DFT results

tetragonal Sc₃CoIrSn (I4/mmm) by r2SCAN meta-GGA (remark: doubtful: it relaxed to a cell whose proportions differ from the given one's by over 8%) -> near-Fermi-level density of states (DOS, window half-width ≈ 0.4 eV) 0.351 states/eV per atom, spin polarization ratio near the Fermi energy 20.23 %, G_Hill 49.97 GPa, Young's modulus (Voigt–Reuss–Hill average) 129.8 GPa, maximum zone-centre phonon frequency ω_max of the modelled cell 305.6 cm^-1, maximum local spin moment 1.630 μB
hexagonal Y₃IrPd₂Al₃ (P6̄2m) by DFT-LDA (remark: doubtful: it includes the strain energy of another functional's geometry) -> ΔHf -0.91 eV atom⁻¹
VAg (P4/nmm), at 16 GPa by DFT (PBEsol) -> lowest Γ-point phonon frequency excluding acoustic modes (imaginary reported as negative) 160.4 cm^-1
vulcanite CuTe, +4.5% (001) biaxial strain by HSE06+D3(BJ) (remark: without LO-TO splitting) -> highest phonon wavenumber at q = 0 (without LO–TO splitting) 187 cm^-1